{"formula": "GaBSb2", "sg": "P3m1", "xc": "r²SCAN", "unit cell dimension a [Å]": 3.997, "unit cell dimension c [Å]": 13.41}
{"formula": "h-TiAl2", "case": "(100) surface plane, 3.9 Å film", "xc": "r²SCAN", "surface energy γ [J m⁻²]": 1.87}
{"formula": "AgP2VSe6", "sg": "C2", "case": "sheet, 2 layers", "xc": "PBE+D3(BJ)", "cleavage energy [J m⁻²]": 0.33}
{"formula": "ordered SnSe0.5S1.5", "case": "V_S[0] in a sheet, 36-atom cell", "xc": "LDA", "remark": "doubtful", "ionization potential [eV]": 5.83}
{"formula": "PtPd3Ni2Si3", "sg": "Amm2", "case": "(010) surface plane, 21.1 Å film", "xc": "LDA", "near-Fermi-level density of states (DOS, window half-width ≈ 0.2 eV) [states/eV per atom]": 0.260}
{"formula": "Sr3Nb2TiO9", "sg": "P-3m1", "case": "neutral Sr vacancy (site 1 of 2), 30-atom cell", "xc": "PBE", "near-Fermi-level density of states (DOS, window half-width ≈ 0.4 eV) [states/eV per atom]": 0.181}
{"formula": "Ba3B6Sn2O16", "sg": "P-1", "xc": "MACE-MPA-0 (machine-learned potential)", "Debye characteristic temperature from elastic data [K]": 370.4}
{"formula": "ZrHfO4", "sg": "P21/m", "case": "Y substituting for Zr, 1 in 4", "xc": "PBEsol", "total magnetization of the cell [μ_B]": 0.999, "maximum spin magnetic moment on a single atom [μ_B]": 0.358}